With RPBE//rev-vdW-DF2, we obtain for dissociation of adsorbed CH3N into CH3* and N* on Al-terminated θ-CuAl2(001) an E_a from the adsorbed reactant of 1.76 eV.

With r2SCAN-D4//ωB97X-D3(BJ), we obtain for the gas-phase EI fragmentation pathway SiFClI2 + e⁻ → SiFI2 + Cl⁺ + 2e⁻ (remark: not checked against measurements) a thermochemical threshold at 0 K of 17.44 eV.

Calculations on cerium-doped tetragonal-phase Hf0.25Zr0.75O2 (P42/nmc), doping level 3.12% of cation sites (stress-free, one quasi-random Zr24Hf7CeO64 cell) with r2SCAN meta-GGA (remark: the same calculation in r2SCAN+rVV10 missed its lab check) yield a total energy difference with respect to the polar Pca2_1 polymorph of 36.3 meV per formula unit.

With r2SCAN meta-GGA, we obtain for a complex of a C atom occupying an O lattice site and a Lu atom occupying a Hf lattice site in monoclinic HfO2 (charge +3, at a 3-fold site of O, C1 symmetry, local vibrational mode: the 3rd highest of 3, mostly of atoms other than the defect's C) (remark: the structure may be metastable in r2SCAN; may lie within the host's longitudinal optical band) a fraction of the mode's kinetic energy on one O atom 1.31 Å from the defect C atom of 0.45, a fraction of the mode's kinetic energy on one O atom 1.33 Å from the defect C atom of 0.40 and a kinetic energy distribution (KED) fraction for the C atom in the defect of 0.10.

Calculations on the second transition state (TS2) on the pathway in which HF2⁻ attacks Ga(OH)2(H2O)-OGa(OH)2(H2O) (a cluster representing Ga2O3) in water and breaks its Ga–O bond (3 further explicit waters, etchant at 1 mol/L, a path on which the metal first binds the new group; at this point: Ga-F forms and H transfer) with B3LYP-D4/C-PCM yield a Ga-O bond distance (bond to the leaving group) of 1.903 Å, an imag. freq. (abs. value) of 118 cm⁻¹, a bond-forming Ga–F distance of 2.760 Å and a forming bond–leaving group bond angle of 83 degrees.

With B2GP-PLYP-D3(BJ)//ωB97X-D3(BJ), we obtain for gaseous Be(OH) (name: hydroxoberyllium) (remark: not checked against measurements) a VIE of 8.41 eV, an adiabatic IP of 8.24 eV, a vertical first electron affinity of 0.61 eV, an EA (adiabatic) of 0.68 eV and a vertical detachment energy of the anion of 0.77 eV.

Calculations on the isolated neutral He–Cl diatomic system (lowest electronic state found, head-on collision, by centre-of-mass energy) with scalar-relativistic Hartree-Fock (remark: not checked against measurements) yield a r_min at 1 eV of 1.790 Å, a r_min at 3 eV of 1.459 Å, a r_min at 10 eV of 1.077 Å, a r_min at 30 eV of 0.766 Å, a r_min at 100 eV of 0.533 Å and a r_min at 300 eV of 0.3505 Å.

Calculations on the reaction Ru(MeCp)* → Ru(cyclo[C(CH2)CHCHCHCH])* + H* on Ru(0001) with r2SCAN+rVV10//rev-vdW-DF2 (remark: the same calculation in rev-vdW-DF2 missed its lab check) yield an E_a from the adsorbed reactant of 0.75 eV.